First-principles data

| crystal | space group | case | theory | remark | result |
|---|---|---|---|---|---|
| clean TiN(100) | - | Co atom (bonded to 3 C and H, and to N of the surface) of intact adsorbed CoCp(CO)2, adsorbate coverage of 0.86 per nm² | r²SCAN ΔSCF on r²SCAN+rVV10 geometries | not checked against measurements; partly dissociated, with a bond stretched by over 18%; less sure for a transition metal in a compound | core-level Co 2p3/2 binding-energy shift (relative to Co bonded to 7 C in gaseous CoCp(CO)2, after adding the adsorbate-free surface's work function) -4.51 eV; initial-state part of the Co 2p3/2 shift (relative to Co bonded to 7 C in gaseous CoCp(CO)2, after adding the adsorbate-free surface's work function) -1.59 eV; final-state (screening) part of the Co 2p3/2 shift (relative to Co bonded to 7 C in gaseous CoCp(CO)2, after adding the adsorbate-free surface's work function) -2.92 eV |
| alpha-alumina | #167 | interstitial Rh atom (Rh_i), charge +2, spin 1/2, about Ci symmetry, nucleus: Al with 6 O at 1.81 to 2.08 Å, 2.86 Å from the atom with the most spin, mean of 2 alike | DD-PBE0 on HSE06 geometries | - | quadrupole coupling eQVzz/h of ²⁷Al -2.50 MHz; net spin on the atom (in its Voronoi cell) -0.002 electrons |
| SiCl4* decomposition to SiCl3* + Cl* over Co/Si-terminated CoSi(100) with 13.7 atoms/nm² of predeposited silicon | - | slab cell with a surface area of 1.17 nm² | harmonic transition-state theory on optB88-vdW//rev-vdW-DF2 | the same calculation in rev-vdW-DF2 missed its lab check on clean surfaces' barriers; the saddle is mainly another motion than the bond's breaking; may be too fast, as any rise to the separated fragments isn't counted | log10 of the forward rate constant in s⁻¹ (200 °C) 6.1; log10 of the forward rate constant in s⁻¹ (300 °C) 7.2; log10 of the forward rate constant in s⁻¹ (400 °C) 7.9; log10 of the reaction probability per collision from the gas (300 °C) -4.1 |
| orthorhombic lead zirconate | - | Pb-site Zn (ZnPb), lattice site 4g, 4 bonds to O averaging 2.50 Å | r²SCAN | this charge state isn't settled | Bader charge of the Zn atom (defect charge 0) 1.31 e; Bader charge of the Zn atom (defect charge -2) 0.11 e |
| Zr-O bond breaking by HF(aq) in ZrO2 modeled as a Zr(OH)3-OZr(OH)3 cluster | - | microsolvated with 1 extra explicit H₂O, c(etchant) = 1 mol L⁻¹, new group adds to the metal first | PBE0-D3(BJ)/SMD//B3LYP-D4 | this method missed its lab check; includes the metal's uptake of water; the metal may hold too few waters; forms with a further bridge, which can be much lower, were left out | Gibbs energy of the reactant complex relative to the separated reactants (25 °C) -15.1 kJ/mol; Gibbs energy of the first transition state relative to the separated reactants (Zr-F forms and H transfer, 25 °C) -5.4 kJ/mol; Gibbs energy of the first intermediate relative to the separated reactants (with the bond whole and a new group other than water on the metal, 25 °C) -63.3 kJ/mol; Gibbs energy of the second transition state relative to the separated reactants (H transfer, 25 °C) -17.3 kJ/mol; Gibbs energy of the second intermediate relative to the separated reactants (with the bond whole and a new group other than water on the metal, 25 °C) -56.4 kJ/mol; Gibbs energy of the product complex relative to the separated reactants (25 °C) -27.9 kJ/mol |
| m-zirconia | - | Zr-site Ti next to an O interstitial (Ti_Zr–O_i), charge +1, spin 1/2, about C1 symmetry, nucleus: Ti with 7 O at 1.87 to 2.35 Å, part of the defect, 2.98 Å from the atom with the most spin | PBEsol on HSE06 geometries | not checked against measurements | quadrupole coupling eQVzz/h of ⁴⁷Ti 16.2 MHz |
| Zn_Hf substitutional defect in amorphous Hf41Si11N48 | - | average over sites | r²SCAN | a learned potential made the glass | Bader charge of Zn 0.72 e; Bader volume of Zn 12.8 Å³; magnetic moment of Zn 0 μB; distance from Zn to its nearest atom 2.01 Å |
| B1-phase Al0.75Sc0.25N with Zn occupying 2.08% and Zr occupying 2.08% of cation sites | - | stress-free, Al34Sc12ZrZnN48 SQS supercell, one configuration | r²SCAN+rVV10 | - | mean Bader charge of Al 2.53 e; mean Bader charge of Sc 1.90 e; mean Bader charge of Zn 1.17 e; mean Bader charge of Zr 2.38 e; mean Bader charge of N -2.34 e |
| surface reaction SiH3CH3* → SiH2CH3* + H* on the silicon-terminated (111) face of C54-phase TiSi2 at an initial CH3 coverage of 10.3 per nm² | - | slab cell with a surface area of 1.36 nm² | optB88-vdW//rev-vdW-DF2 | the same calculation in rev-vdW-DF2 missed its lab check on clean surfaces' barriers; the layer has a lower arrangement that the search missed; the barrier may be too high, as the path starts above the reactants' lowest state; the surface itself rearranges; counts from the reactant's rearranged layer; may include a further rebuilding of the surface | energy of the transition state relative to the gas-phase reactant 2.08 eV |
| hydroxylated β-Ga2O3 substrate, (010) face, OH site density 5.8 nm^-2 (terminal) and 5.8 nm^-2 (bridging) | - | reaction O-H* + Sn(iPr)(NMe2)3 → O-Sn(iPr)(NMe2)2* + HNMe2 (first ligand exchange), in-plane supercell area 1.37 nm² | HSE06-D3(BJ)//r²SCAN+rVV10 | r2SCAN+rVV10 missed its lab check on barriers; a lower path may exist | activation barrier (from the adsorbed state) 0.21 eV; transition-state energy (relative to the separated reactants) -1.15 eV; reverse barrier (from the adsorbed products) 0.47 eV; overall barrier (largest rise from any state to a later one, desorption included) 0.23 eV |
| Ag substitution for Si at the (011) TB in MnP-type NiSi | - | optimal segregation site, A = 0.66 nm² per solute atom | r²SCAN | - | shortest Ag-Ni distance from the solute 2.48 Å; shortest Ag-Si distance from the solute 2.64 Å; Bader charge of the Ag solute -0.07 e; Voronoi volume of the Ag solute 14.4 Å³ |
| an SnS-type monolayer of Pb2STe (Pb and S above, Pb and Te below) | - | relaxed from a polar start | DFT-LDA | not checked against measurements | theoretical band gap 0.87 eV |
| Al4 As1 Sb3 | #215 | interstitial C atom (C_i), alloy with an ordered atomic arrangement | HSE | - | distance from the C atom to its nearest neighbour, Al (charge +1) 1.95 Å; distance from the C atom to its nearest neighbour, Al (charge 0) 1.92 Å; distance from the C atom to its nearest neighbour, Al (charge -1) 1.98 Å; distance from the C atom to its nearest neighbour, Al (charge -2) 1.94 Å |
| Ti diffusion along the Σ5 (310)[001] symmetric tilt grain boundary in bcc W | - | - | RPBE | the same calculation in r2SCAN missed its lab check | activation energy including any defect formation (along [001]) 3.63 eV; activation energy including any defect formation (along [1-30]) 3.63 eV; activation energy in the easiest direction minus the bulk's -1.35 eV; activation energy in the easiest direction minus the bulk's, plus the segregation energy -1.26 eV |
| amorphous In-Ga-Zn-O (In:Ga:Zn = 2:1:1) | - | Ga atom (neighbours O at 1.87, 1.91 and 1.92 Å; H at 1.55 Å; nearest metal In at 3.01 Å; 1.55 Å from the defect) at an O vacancy with one H 2.3 Å away (charge -1; as H on metal; the missing O was bonded to 1 In and 2 Ga; the metals nearest to the vacant site are Ga at 1.7 Å, In at 1.7 Å, Ga at 2.2 Å, Zn at 3.2 Å and In at 3.2 Å) | HSE06 on r²SCAN geometries | such values missed their lab check; a learned potential made the glass; it may ionize in a larger cell; metals trap two of the electrons, and in HSE06 such forms are almost never as stable as charge +1 | quadrupole coupling C_Q of ⁷¹Ga -28.6 MHz; field-gradient asymmetry η 0.52 |
| product complex of the gas-phase abstraction Cu(acac)2 + O → Cu(CH3C(O)CHC(CH2)O)(acac) + OH | - | quartet; acac: acetylacetonate | PW6B95-D3(BJ)//ωB97X-D3(BJ) | not checked against measurements | enthalpy at 298 K relative to the separated reactants -71.5 kJ/mol |
| α-cristobalite SiO2(101) with 4.9 single silanols per nm² | - | band of the O-H stretch of OH bonded to Si (one mode per cell) at the reacting site before the step O-SiMe3* + SiH2Cl2 → O-SiH2Cl* + SiMe3Cl (earlier: SiMe3(NMe2) binds at O-H and loses NMe2 as HNMe2), 1.6 nm² cell | rev-vdW-DF2 | not checked against measurements | infrared intensity (per cell, field normal to the surface) 27 km/mol |
| adsorbate-free Pd (111) facet | - | surface Pd atom (bonded to H and 9 Pd; level with the adsorbate-free surface's top heavy atom; one of 3 alike) beside reacted HBr (split into Br (on Pd) and H (on Pd)), adsorbate coverage of 0.95 per nm² | r²SCAN ΔSCF on r²SCAN+rVV10 geometries | other products may be lower | core-level Pd 3d5/2 binding energy (from the Fermi level, calibrated to one measured line) 335.07 eV; core-level Pd 3d5/2 binding-energy shift (relative to the substrate's own line) -0.02 eV; initial-state part of the Pd 3d5/2 shift (relative to the substrate's own line) -0.28 eV; final-state (screening) part of the Pd 3d5/2 shift (relative to the substrate's own line) 0.26 eV |
| monoclinic HfO2 | P21/c | interstitial Ir, charge 0, spin 1/2, about C1 symmetry, nucleus: O with 4 Hf at 2.06 to 2.38 Å, 2.54 Å from the atom with the most spin | HSE | this charge is never the stable one | net p spin on the atom (in its PAW sphere) 0.011 electrons |
| reaction Ni(CH2CHCH2)2* → Ni(CH2CHCH2)* + CH2CHCH2* on Ni-terminated δ-Ni2Si(100) (axes b < a < c) precovered with 4.8 I per nm² | - | slab cell with a surface area of 1.05 nm² | harmonic transition-state theory on rev-vdW-DF2 | this method missed its lab check on clean surfaces' barriers; the layer rearranges into a higher form than its reference, and a lower one may exist; may be too fast, as any rise to the separated fragments isn't counted | log10 of the reaction probability per collision from the gas (300 °C, if the layer doesn't block it) -0.4 |
| fivefold-coordinated site on GaF3(01-12) | - | ligand transfer F* + BCl3 → Cl* + BFCl2, which hands Cl to a top Ga atom (originally bonded to 5 F), 2.01 nm² slab cell | HSE06-D3(BJ)//r²SCAN+rVV10 | not checked against measurements | energy of the most strongly bound state found (relative to the separated reactants) -1.94 eV |
| Pt(111), with a quarter layer of O in fcc hollows (2×2) | - | recoil ejection of O from the surface, 1.07 nm² slab at 0 K, outermost O with 3 bonds to substrate Pt, launched at 4.428 eV along the outward normal, single run | r²SCAN molecular dynamics | - | magnetic moment within the O's atomic spheres (at 7.76 fs) 0.00 μB; magnetic moment within the O's atomic spheres (at 18.26 fs) 1.19 μB; magnetic moment within the O's atomic spheres (at 34.55 fs) 1.38 μB; magnetic moment within the O's atomic spheres (at 55.55 fs) 1.48 μB |
| transition state of the gas-phase abstraction Pt(acac)2 + NH2 → Pt(CH3C(O)CHC(CH2)O)(acac) + NH3 | - | doublet path; acac: acetylacetonate | ωB97X-D3(BJ) | - | magnitude of the imaginary frequency 1787 cm-1; total Hirshfeld charge on the first reactant's atoms 0.02 e; net spin population on the first reactant's atoms 0.43 |
| amorphous In-Ga mixed oxide with a molar In-to-Ga ratio of 1:5 | - | O atom (bonded to 3 Ga; 2.37 Å from the defect) at an O vacancy (charge +2; the missing O was bonded to 3 Ga; nearest metals Ga at 1.8 Å, Ga at 2.0 Å, Ga at 2.3 Å, Ga at 2.5 Å and Ga at 3.2 Å) | HSE06 on r²SCAN geometries | such values missed their lab check; a learned potential made the glass; includes a lasting rearrangement of the glass | quadrupole coupling C_Q of ¹⁷O 4.84 MHz |
| reactant complex of the gas-phase protolysis TaHCp2Cl2 + HCl → TaCp2Cl3 + H2 | - | calculated as a singlet | ωB97X-D3(BJ) | - | Ta-H distance (bond that the reaction breaks) 1.71 Å; Ta-H Mayer bond order (bond that the reaction breaks) 0.83; H-Cl distance (bond that the reaction breaks) 1.31 Å; H-Cl Mayer bond order (bond that the reaction breaks) 0.88; Ta-Cl distance (bond that the reaction forms) 4.39 Å; Ta-Cl Mayer bond order (bond that the reaction forms) 0.03 |
| gas-phase oxidative-addition pathway from Rh(CH2CHCH2)(CO) + SiH2Cl2 to Rh(CH2CHCH2)(SiH2Cl)Cl(CO) | - | - | transition-state theory with Eckart tunneling on r²SCAN-D4//ωB97X-D3(BJ) | the same calculation in ωB97M-V missed its lab check on rates; part of the path wasn't followed, so the barrier may be higher; a lower saddle may exist; overstated, as the saddle lies below the reactants; may be far slower at low pressure | log10 of the rate constant in cm³ molecule⁻¹ s⁻¹ (100 °C, high-pressure limit) -9.6; log10 of the rate constant in cm³ molecule⁻¹ s⁻¹ (200 °C, high-pressure limit) -9.5; log10 of the rate constant in cm³ molecule⁻¹ s⁻¹ (300 °C, high-pressure limit) -9.6; log10 of the rate constant in cm³ molecule⁻¹ s⁻¹ (400 °C, high-pressure limit) -10.1 |
| wurtzite Al0.67Sc0.33N(0001) film sandwiched between two Mo(110) electrodes under short-circuit boundary conditions | - | 8 cation planes thick, ordered alloy with zigzag chains of the rarer cation, bcc Mo strained to fit the film, abrupt single-domain model, with 1/3 H added for each outermost cation at its top interface, polarized away from the top interface | TASK on r²SCAN+rVV10 geometries | not checked against measurements | shift of the top interface's electron barrier from the stoichiometric interface's 0.05 eV |
| perovskite BaTiO3 with 1 Al for Ti and 1 interstitial H in 8 formula units | - | lowest arrangement found, stress-free, space group P1, pseudocubic axes a ≤ b ≤ c | r²SCAN+rVV10 | not checked against measurements | lattice constant a 3.950 Å; lattice constant b 4.023 Å; lattice constant c 4.028 Å; volume per formula unit 64.01 Å³; mean bond angle at the anions that join octahedra 173.4 degrees; largest deviation of a cell angle from 90° 0.2 degrees |
| gas-phase ligand exchange Ru(acac)2(CO)2 + Al(CH3)3 → Ru(acac)(CH3)(CO)2 + Al(acac)(CH3)2 | - | acac: acetylacetonate | ωB97M-V//ωB97X-D3(BJ) (ωB97X-V for some structures) | not checked against measurements | activation enthalpy at 298 K (from separated reactants, singlet path) 12.6 kJ/mol |
| adsorbate-free Ir (111) facet | - | intact adsorbed SiH3, adsorbate coverage of 0.98 per nm² | r²SCAN on r²SCAN+rVV10 geometries | at best metastable, as a reacted form is lower | work function with the adsorbate 5.64 eV |
| ditungsten carbide | #162 | interstitial O atom (O_i), in equilibrium with H2O and H2 at 1 bar each, compound phases excluded | r²SCAN | not checked against measurements | log10 of the solubility in O atoms per host atom (100 °C) -27.0; log10 of the solubility in O atoms per host atom (400 °C) -16.1; log10 of the solubility in O atoms per host atom (800 °C) -10.8 |
| M-phase (P21/c) Hf0.5Zr0.5O2 (001) film with 6 layers of metal ions and vacuum on both sides | - | Hf and Zr in alternate planes, 2×1 cell, bare, doped with 1 Ta for Hf and 1 N for O per 53 Å² cell, dopants in the middle layers | PBEsol on r²SCAN+rVV10 geometries | not checked against measurements; its sign can depend on which middle layer the dopants took | change on doping in the vacuum-level step (face with the higher vacuum level before doping minus face with the lower vacuum level before doping) 0.20 eV |